First-principles data

We ran PBEsol on Nb3W2C5 (R-3m) and found that its density of states within about 0.2 eV of the Fermi level is 0.403 states/eV per atom.
When D03 triiron aluminide is calculated with LDA (VWN), the density of states within about 0.2 eV of the Fermi level is 1.035 states/eV per atom, the mean Fermi velocity is 2.059 10⁵ m/s, the spin polarisation near the Fermi level is -11.70 % and the largest spin moment on one atom is 2.267 μB. Experimentally, Fe3Al (Fm-3m) has an ordered moment of 2.14 μB (ordered bcc, for Fe, Fe site with eight Fe neighbours).
When Ni2CoMoSi5 (Imm2) ((100) in-plane biaxial strain of +2%) is calculated with r2SCAN, the density of states within about 0.2 eV of the Fermi level is 0.516 states/eV per atom, the energy relative to the unstrained cell is 10.72 meV/atom and the mean in-plane stress, positive in tension is 6.383 GPa.
When VSiO2 (R-3m) is calculated with PBEsol, the density of states within about 0.2 eV of the Fermi level is 0.632 states/eV per atom and the mean Fermi velocity is 3.660 10⁵ m/s.
We ran v2-sregTM on Pt6TiY (P4/mmm) (+3.38% [110]/[001] shear strain) and found that its density of states within about 0.2 eV of the Fermi level is 0.473 states/eV per atom.
When PdSrGe3 (I4mm) is calculated with BEEF-vdW, the density of states within about 0.2 eV of the Fermi level is 0.399 states/eV per atom.
We ran LDA on AlGa4N2As3 (R3m) and found that its density of states within about 0.2 eV of the Fermi level is 0.072 states/eV per atom.
We ran PBEsol on AgAu2Sb (P4/mmm) (remark: doubtful) and found that its density of states within about 0.2 eV of the Fermi level is 0.375 states/eV per atom.
We ran OFR2 on 1T-tantalum disulfide and found that its density of states within about 0.2 eV of the Fermi level is 0.532 states/eV per atom and its mean Fermi velocity is 5.017 10⁵ m/s.
We ran PBEsol on ordered GaP0.8As0.2 (R-3m) and found that its density of states within about 0.2 eV of the Fermi level is 0.486 states/eV per atom.
We ran PBEsol on VTaHf5C3 (P3m1) and found that its density of states within about 0.2 eV of the Fermi level is 0.593 states/eV per atom, its spin polarisation near the Fermi level is 0.06 % and its largest spin moment on one atom is 0.931 μB.
When ZrTi2S2Se4 (P3m1) is calculated with rev-vdW-DF2, the density of states within about 0.2 eV of the Fermi level is 0.412 states/eV per atom.
We ran PBEsol on potassium hexachlorotantalate(IV) (Fm-3m) ((110) in-plane biaxial strain of +0.5%) and found that its density of states within about 0.2 eV of the Fermi level is 0.897 states/eV per atom, its energy relative to the unstrained cell is -0.100 meV/atom and its mean in-plane stress, positive in tension is 0.165 GPa.
We ran HSE06 on VMo5Si2 (P-4m2) and found that its density of states within about 0.2 eV of the Fermi level is 0.376 states/eV per atom.
When GaCo3Fe2 (C2/m) is calculated with PBEsol, the density of states within about 0.2 eV of the Fermi level is 0.761 states/eV per atom, the spin polarisation near the Fermi level is -46.22 % and the largest spin moment on one atom is 2.538 μB.
When ScRhGe (P-62m) is calculated with r²SCAN+rVV10, the density of states within about 0.2 eV of the Fermi level is 0.354 states/eV per atom.
When cubic FeBaO3 ([001] axis strained by +2.4%, remaining dimensions unchanged) is calculated with LDA, the density of states within about 0.2 eV of the Fermi level is 0.238 states/eV per atom, the spin polarisation near the Fermi level is -16.59 % and the largest spin moment on one atom is 2.891 μB.
When Zn3Au5 (P4/mmm) (+1.5% biaxial strain parallel to (001), zero out-of-plane strain) is calculated with PBEsol, the density of states within about 0.2 eV of the Fermi level is 0.237 states/eV per atom, the energy relative to the unstrained cell is 6.164 meV/atom and the mean in-plane stress, positive in tension is 4.057 GPa.
We ran HSE06 on Co3Ni2 (R-3m) and found that its density of states within about 0.2 eV of the Fermi level is 0.471 states/eV per atom, its spin polarisation near the Fermi level is -55.63 % and its largest spin moment on one atom is 2.153 μB.
When SnAl2BaO6 (P4/mmm) (at the lattice parameters of BaTi2SnO6) is calculated with HSE06, the density of states within about 0.2 eV of the Fermi level is 0.127 states/eV per atom.
We ran SOGGA on FeIr6Cu (P4/mmm) (-3.6% uniaxial strain along [110]) and found that its density of states within about 0.2 eV of the Fermi level is 1.202 states/eV per atom and its largest spin moment on one atom is 0.000 μB.
We ran PBEsol on A15 niobium and found that its density of states within about 0.2 eV of the Fermi level is 1.424 states/eV per atom.
We ran PBEsol on InNi2Pd (P4/mmm) ((001) in-plane biaxial strain of +1%) and found that its density of states within about 0.2 eV of the Fermi level is 1.034 states/eV per atom, its mean Fermi velocity is 2.451 10⁵ m/s, its spin polarisation near the Fermi level is -39.70 %, its largest spin moment on one atom is 0.260 μB, its energy relative to the unstrained cell is 1.334 meV/atom and its mean in-plane stress, positive in tension is 1.483 GPa.
We ran r2SCAN on La2Ru2Al2C (C2/m) and found that its density of states within about 0.2 eV of the Fermi level is 0.538 states/eV per atom.